Computed values

| Formula | Symmetry | Case | Functional | Remark | Result |
|---|---|---|---|---|---|
| PtPd₃In₄ intermetallic | R3 | - | HSE12 | - | average DOS within approximately ±0.4 eV of the Fermi level 0.227 states/eV per atom |
| ordered Cd₀.₅Zn₀.₅S₀.₅Se₀.₅(100) surface | Pmn2₁ | slab thickness = 4.0 Å | HSE | - | conduction band minimum below the vacuum level 3.23 eV |
| PtNi₂Al₃ intermetallic | P-3m1 | (10-10)-oriented surface, slab thickness = 10.8 Å | HSE | doubtful: it includes the strain energy of another functional's geometry | surface formation energy 1.89 J/m² |
| ZrTiCoPd intermetallic | - | thin (110)-oriented layer, approximately 8 Å thick, indexed in the ordered unit cell, with Ni on the outermost Co sites | r²SCAN | - | vacuum work function 3.80 eV |
| CrAsTe(100) surface | Pca2₁ | slab thickness = 12.6 Å | HSE | - | ionisation energy 5.28 eV |
| Mg₇In intermetallic | Fm-3m | neutral Mg vacancy defect (Vac_Mg) (next to 12 Mg), calculated in a cell of 64 atoms | r²SCAN | - | mean outward relaxation of the nearest neighbours around the defect 0.003 angstrom; greatest distance moved by any host atom 0.029 angstrom |
| ordered Zr₀.₅Ti₀.₅GeO₄ | Cmm2 | - | HSE | - | calculated minimum direct band gap 3.621 eV |
| BaAuAgGe₂ (barium gold silver germanide) | I-4m2 | neutral Ge vacancy defect (Vac_Ge), calculated in a cell of 25 atoms | r²SCAN | - | mean outward relaxation of the nearest neighbours around the defect 0.385 angstrom; greatest distance moved by any host atom 0.485 angstrom |
| Hf4C3N | P4/mmm | (110) surface, 4.6 Å film | GGA-PBEsol | doubtful | vacuum work function 2.93 eV |
| Hf4CN3 | P4/mmm | (110) surface, 4.5 Å film | r²SCAN | - | surface formation energy 1.79 J/m² |
| zinc-blende indium phosphide | F-43m | Se on the In site (Se_In), 1/16 substitution | MS-B86bl | doubtful: it includes the strain energy of another functional's geometry | ΔE_sub 3.50 eV |
| ordered Sn₀.₂₅Si₀.₇₅ | P1 | - | SCAN0 | - | median of the optical transition energies 3.987 eV |
| Pd3AuBi6Sb2 | R-3 | Zn substituting for Au, 1 in 4 | HSE | - | ΔE_sub 0.49 eV |
| In₂AlTe₄ (indium aluminum telluride) | I-42m | neutral Al self-interstitial (Alᵢ), calculated in a cell of 28 atoms | r2SCAN+rVV10+SOC | - | average DOS within approximately ±0.4 eV of the Fermi level 0.185 states/eV per atom |
| Nb2WTiC4 | R3m | - | HISS | - | average DOS within approximately ±0.4 eV of the Fermi level 0.274 states/eV per atom |
| iridium oxide | Pa-3 | As on the Ir site (As_Ir), 1/16 substitution | HSE | - | average DOS within approximately ±0.4 eV of the Fermi level 0.416 states/eV per atom |